Calculated properties

crystal  symmetry  theory  result
CaRhGa$_5$  P4/mmm, no. 123  DFT-r2SCAN  average Bader volume per Ca atom 12.5 Å3; average Bader volume per Rh atom 20.1 Å3; average Bader volume per Ga atom 18.9 Å3
RaSrAl$_4$O$_8$  Imm2, no. 44  DFT-r2SCAN  average Bader volume per Ra atom 28.5 Å3; average Bader volume per Sr atom 16.7 Å3; average Bader volume per Al atom 3.5 Å3; average Bader volume per O atom 17.2 Å3
Mg2RhIr  Fm-3m  DFT-r2SCAN  average Bader volume per Mg atom 4.9 Å3; average Bader volume per Rh atom 22.3 Å3; average Bader volume per Ir atom 26.9 Å3
Y$_5$Ru$_2$Rh  I4/mcm, no. 140  DFT-r2SCAN  average Bader volume per Y atom 18.2 Å3; average Bader volume per Ru atom 29.5 Å3; average Bader volume per Rh atom 39.9 Å3
Ca2Bi2O5  P-1  DFT-r2SCAN  average Bader volume per Ca atom 12.3 Å3; average Bader volume per Bi atom 22.6 Å3; average Bader volume per O atom 16.0 Å3
W$_2$MoTe$_4$Se$_2$  P3m1, no. 156  r2SCAN+rVV10  average Bader volume per W atom 15.7 Å3; average Bader volume per Mo atom 15.7 Å3; average Bader volume per Te atom 30.0 Å3; average Bader volume per Se atom 27.2 Å3
FeIrZn  Imm2, no. 44  DFT-r2SCAN  average Bader volume per Fe atom 10.6 Å3; average Bader volume per Ir atom 18.7 Å3; average Bader volume per Zn atom 11.1 Å3
Zr$_2$CBi  R3m, no. 160  DFT-r2SCAN  average Bader volume per Zr atom 14.6 Å3; average Bader volume per C atom 15.5 Å3; average Bader volume per Bi atom 30.4 Å3
CsAuI$_2$Br  I4/mmm, no. 139  r2SCAN+rVV10  average Bader volume per Cs atom 40.9 Å3; average Bader volume per Au atom 22.5 Å3; average Bader volume per I atom 44.4 Å3; average Bader volume per Br atom 38.0 Å3
Ba$_5$Sr$_5$Ca$_2$  C2/m, no. 12  DFT-r2SCAN  average Bader volume per Ba atom 54.0 Å3; average Bader volume per Sr atom 54.4 Å3; average Bader volume per Ca atom 74.2 Å3
MgNiPt2O6  Cmmm  r2SCAN+U  average Bader volume per Mg atom 4.9 Å3; average Bader volume per Ni atom 10.9 Å3; average Bader volume per Pt atom 12.8 Å3; average Bader volume per O atom 10.7 Å3
Gd$_3$Ni$_6$Si$_2$  Im-3m, no. 229  DFT-r2SCAN  average Bader volume per Gd atom 17.6 Å3; average Bader volume per Ni atom 13.5 Å3; average Bader volume per Si atom 16.6 Å3
GdFe$_2$B$_2$  I4/mmm, no. 139  DFT-r2SCAN  average Bader volume per Gd atom 15.9 Å3; average Bader volume per Fe atom 10.9 Å3; average Bader volume per B atom 11.9 Å3
CH$_2$HgN$_5$  P2$_1$/c, no. 14  r2SCAN+rVV10  average Bader volume per Hg atom 26.9 Å3; average Bader volume per C atom 4.7 Å3; average Bader volume per N atom 13.1 Å3; average Bader volume per H atom 3.3 Å3
Al$_{10}$Ge$_2$O$_{19}$  Cmc2$_1$, no. 36  DFT-r2SCAN  average Bader volume per Al atom 3.4 Å3; average Bader volume per Ge atom 7.3 Å3; average Bader volume per O atom 15.2 Å3
ZrMn$_{12}$  C2, no. 5  DFT-r2SCAN  average Bader volume per Zr atom 16.2 Å3; average Bader volume per Mn atom 14.9 Å3